Formula	Symmetry	Case	Functional	Remark	Result
bare Ir(111)	-	C atom (bonded to O and S, and to Ir of the surface) of intact adsorbed COS, coverage 0.98 per nm²	r2SCAN on r2SCAN+rVV10 geometries	at best metastable, as a reacted form is lower	ground-state QTAIM charge of C 0.55 e; atoms-in-molecules (AIM) charge on C with the core vacancy present and its charge counted -0.27 e; adsorbate's uptake of Bader electrons in response to core ionisation (overstates the charge transfer) 1.02
Pt	Fm-3m, cubic	substitutional Sn solute on the Pt site at a coherent (111) twin boundary	PBEsol on r2SCAN geometries	not checked against measurements	E_seg at the site nearest the fault plane, negative for binding -0.061 eV; segregation energy at the lowest-energy site near the fault (negative = bound) -0.067 eV
ThCr2Si2-type ScCo2Si2	-	-	LAK	not checked against measurements	ballistic conductance per unit area across the (001) plane 0.625 ×10¹⁵ S/m²; ballistic conductance per unit area across the (100) plane 0.451 ×10¹⁵ S/m²; ballistic conductance per unit area across the (110) plane 0.434 ×10¹⁵ S/m²; ballistic conductance per unit area across the (101) plane 0.478 ×10¹⁵ S/m²; ballistic conductance per unit area across the (111) plane 0.458 ×10¹⁵ S/m²; average Sharvin conductance per unit area over all plane orientations 0.512 ×10¹⁵ S/m²
NH2 adsorbed on F-terminated Si(100)-(2×1) with one F per dimer atom	-	coverage 0.85 per nm², intact	HSE06-D3//r2SCAN+rVV10	not checked against measurements; at best metastable, as a reacted form is lower in r2SCAN+rVV10; a bond of the surface opens	adsorption energy E_ads (negative = exothermic) -2.45 eV
CH2NC/IrAl(110) with mixed Al/Ir termination	-	-	optB88-vdW//rev-vdW-DF2	the same calculation in rev-vdW-DF2 missed its lab check	ΔEf (vs. CH4(g), NH3(g), H2(g)) 3.05 eV
gas-phase dissociation AlMe2(NEtMe) → AlMe2 + NEtMe	-	-	PBE0-D3(BJ)//ωB97X-D3(BJ)	not checked against measurements	BDE(0 K) 3.81 eV
bare amorphous InGaZnO4	-	C atom (bonded to H and 2 C, and to Zn of the surface) of intact adsorbed MgCp2, coverage 0.86 per nm²	r2SCAN ΔSCF on r2SCAN+rVV10 geometries	its lab check passed, but had no case like this; one small patch, and a learned potential made the glass; partly dissociated, with a bond stretched by over 18%; at best metastable, as a reacted form is lower	C 1s XPS peak position on a binding-energy scale zeroed at the adsorbate-free surface's vacuum level and calibrated with one measured line 289.87 eV
the reaction MoOCl4(g) + 4 SiHCl3(g) + 3 H2(g) → MoSi2(s) + SiCl4(g) + SiCl3OH(g) + 9 HCl(g)	-	-	r2SCAN+rVV10//rev-vdW-DF2	this method missed its lab check, putting depositions too far uphill	ZPE-uncorrected reaction energy (electronic energies only) 2.18 eV; free energy of reaction, ΔGr, at 200 °C and a partial pressure of 1 bar for each gas 0.35 eV; free energy of reaction, ΔGr, at 300 °C and a partial pressure of 1 bar for each gas -0.04 eV; free energy of reaction, ΔGr, at 400 °C and a partial pressure of 1 bar for each gas -0.43 eV